Computed values

* Ra(NO$_{3}$)$_{2}$ (space group #62): r²SCAN+rVV10 shear modulus 6 GPa, Young's modulus 16 GPa
* Zr14O3N13 (space group Pm): PBEsol formation energy -2.1 eV/atom
* Co$_{2}$TaAsO$_{6}$ (space group #148): r²SCAN+U+rVV10 exfoliation energy 18.9 meV/Å²
* Ca2La2Re2O9 (space group P321): HSE06 calculated least direct gap 2.53 eV, density 6.96 g/cm³, energy above competing phases 118 meV/atom
* K$_{2}$BiSbTe$_{4}$ (space group #166): r²SCAN+rVV10 density 5.34 g/cm³, energy above competing phases 1 meV/atom, cohesive energy 2.82 eV/atom
* GaRhO3 (space group P63/mmc): r2SCAN net magnetic moment 0.0 μB/atom
* kyanite-type Al2GeO5 (space group P-1): r2SCAN shear modulus 114 GPa, Young's modulus 281 GPa
* ordered Mg$_{0.5}$Zn$_{0.5}$BeTe$_{2}$ (space group #20): a search for surface states (r²SCAN+rVV10) (remark: may differ on a face or cut of like energy) calculated semilocal surface band gap 2.25 eV
* V$_{4}$Cd$_{2}$C$_{3}$ (vanadium cadmium carbide) (space group #166), spin-unpolarized: r2SCAN density 7.17 g/cm³, cohesive energy 5.28 eV/atom, states at Fermi level 0.55 per eV per atom
* Fe3Al8 (space group C2/c), (20-1) surface: r2SCAN work function 4.3 eV
* BiGe$_{4}$Te$_{5}$ (1 1 2) surface (space group #71): r2SCAN (remark: on the Bi side of (112), next to Ge) barrier to splitting gaseous H2 in r2SCAN 0.7 eV, transition-state energy for splitting H2 in r2SCAN 0.70 eV
* K2TiO3 (space group Cmcm): r2SCAN shear modulus 28 GPa, Young's modulus 73 GPa
* InPO$_{3}$ (0 0 1) surface (space group #4): r²SCAN+rVV10 semilocal ionisation energy 5.19 eV, semilocal electron affinity 2.55 eV
* Ba$_{4}$LaSbSe$_{4}$ (space group #87): HSE06 calculated least direct gap 1.35 eV, calculated band gap with spin-orbit coupling 1.22 eV
* LaY$_{8}$Mn$_{7}$O$_{24}$ (lanthanum yttrium manganese oxide) (space group #2): r²SCAN+U largest atomic moment 3.42 μB, magnetisation 0.68 T, lead of parallel spins over the best other order 6 meV per magnetic atom
* RbLiO (rubidium lithium oxide) (space group #142), (0 0 1) slab: HSE06, as a correction to r²SCAN electron affinity by HSE06 -1.55 eV, ionisation energy by HSE06 at the most stable face 2.19 eV